MgBi4O8 (space group P-1) by r2SCAN+D3(BJ)-ATM → ΔH_f -1.41 eV/atom
AgCu2LiCl4 (space group I-4) by SOGGA → electron effective mass m* 0.31 m₀
Ti2Bi (space group I4/mmm), (100) surface, 6.1 Å film by HISS → WF 3.85 eV
VHf3S2Se6 (space group Cm), atomically thin sheet, 2-layer stack by rVV10 → density of states N(E) averaged over approximately E_F ± 0.2 eV 0.409 states/eV per atom, spin polarisation in the vicinity of the Fermi level 83.65 %, largest atomic spin magnetic moment 1.238 Bohr magnetons